First-principles data

When AlCl3 on GaN(0001) where each top Ga atom carries either NH2 (three in four) or NH3 (one in four) (undissociated, 0.95 molecules/nm²) is calculated with rev-vdW-DF2//r2SCAN+rVV10 (remark: not checked against measurements; the slab has an unscreened polarization field), the energy of adsorption from half an isolated Al2Cl6 molecule is -1.02 eV. We ran HSE06-D3//r2SCAN+rVV10 on AlCl3 adsorbed on hydroxylated α-Al2O3(1-102), with 4.1 terminal OH and 4.1 bridging OH per nm² (coverage 0.82 per nm², intact) (remark: not checked against measurements; partly dissociated, with a bond stretched by over 18%; a bond of the surface opens) and found that its energy of adsorption from half an isolated Al2Cl6 molecule is -2.94 eV. When AlMe2Cl adsorbed on bare diamond(100), with symmetric dimers (2×1) (undissociated, 0.99 molecules/nm²) is calculated with ωB97M-V//r2SCAN+rVV10 (remark: the same calculation in r2SCAN+rVV10 missed its lab check; partly dissociated, with a bond stretched by over 18%; at best metastable, as a reacted form is lower in r2SCAN+rVV10), the E(adsorbate/surface) − E(surface) − ½E([AlMe2Cl]2) is -0.56 eV. We ran rev-vdW-DF2 on r2SCAN+rVV10 geometries on one molecule of N2 on a pristine free-standing double layer of hexagonal SiO2 (remark: r2SCAN+rVV10 missed its lab check on the few such cases measured) and found that its physisorption energy E_phys (negative if exothermic) is -0.107 eV and its energy at the in-pore minimum relative to the free gas is 0.124 eV. We ran RPBE-D3//r2SCAN+rVV10 on AlCl3 adsorbed on bare rutile GeO2(110) (coverage 0.93 per nm², intact) (remark: not checked against measurements; depends on the slab's thickness) and found that its energy of adsorption from half an isolated Al2Cl6 molecule is -1.43 eV. When AlCl3 at the mono-H-terminated Si(111) surface, one H per topmost Si (undissociated, 0.87 molecules/nm²) is calculated with HSE06-D3//r2SCAN+rVV10 (remark: not checked against measurements), the energy of adsorption from half an isolated Al2Cl6 molecule is -0.11 eV. We ran rev-vdW-DF2 on r2SCAN+rVV10 geometries on one molecule of N2 on a suspended single-layer h-BN nanosheet with a V_6 pore (one hexagon removed) whose 6 edge atoms are each decorated with one H (remark: r2SCAN+rVV10 missed its lab check on the few such cases measured) and found that its physisorption energy E_phys (negative if exothermic) is -0.099 eV. When AlMe2Cl adsorbed on Ge(111), with one Cl on each top Ge atom (coverage 0.80 per nm², intact) is calculated with ωB97M-V//r2SCAN+rVV10 (remark: not checked against measurements), the E(adsorbate/surface) − E(surface) − ½E([AlMe2Cl]2) is 0.28 eV. When the reaction AlCH3(g) → AlCH3* (adsorption of a growth species) on AlN(10-10) clean surface (A = 1.23 nm² per surface cell) is calculated with ωB97M-V//r2SCAN+rVV10 (remark: not checked against measurements), the energy of adsorption (negative when energetically favourable) is -2.67 eV. We ran r2SCAN+rVV10 on rescaled rev-vdW-DF2 geometries on atomic F on the Cu(111) surface (2.0 F atoms/nm², most stable site) (remark: the same calculation in rev-vdW-DF2 missed its lab check on pure metals) and found that its adsorption energy (F taken from gaseous HF minus ½ H2, negative if exothermic) is -0.50 eV. We ran r2SCAN+rVV10 on AlMe3 adsorbed on hydroxylated monoclinic HfO2(001), with 7.6 bridging OH per nm² (coverage 0.95 per nm², intact) (remark: not checked against measurements) and found that its E_ads (vs. ½ Al2Me6) is -1.25 eV.